Computed values

| Crystal | Method | Remark | Shortest adatom–Cu bond length at the saddle point of the hop with the lowest activation energy [angstrom] | Perpendicular height at the transition state for the most favourable hop, referenced to the clean surface's highest atom [angstrom] | Bader charge at the transition state for the most favourable hop [e] | Magnitude of the adatom's Hirshfeld spin moment at the transition state of the lowest-barrier hop [μ_B] |
|---|---|---|---|---|---|---|
| single Mo adatom on the Cu_0.75Bi_0.25 top layer of Cu(111) | r²SCAN+rVV10 | functionals disagree on its spin; the added element's arrangement is assumed | 2.45 | 1.21 | 0.41 | 3.78 |